compound & symmetry & system & theory & remark & surface formation energy [J/m²] \\
\hline
CaMg2Cu4(1 0 0) slab & I4/mmm, tetragonal & 9.9 Å thick & HSE & doubtful: it includes the strain energy of another functional's geometry & 1.11 \\
Ti3W & Cmcm & (001) surface, 8.8 Å film & EAM (force field) & - & 1.60 \\
NaO(0 1 0) slab & Immm, orthorhombic & 19.4 Å thick & r2SCAN+rVV10 & - & 0.67 \\
W2IrPt(1 1 0) slab & P4/mmm, tetragonal & 5.8 Å thick & r2SCAN+rVV10+SOC & - & 3.76 \\
NiAl5 & P4/mmm & (110) surface, 9.9 Å film & HSE & doubtful: it includes the strain energy of another functional's geometry & 1.20 \\
Fe2Al3(0 0 1) slab & I4/mmm, tetragonal & 7.1 Å thick & r²SCAN & - & 1.29 \\
MnFe3Co3 & R3m & (11-20) surface, 4.9 Å film & MACE-MPA-0 (machine-learned potential) & - & 2.47 \\
ZrFeSb & P63mc & (10-10) surface, 11.2 Å film & GGA-PBEsol & - & 1.84 \\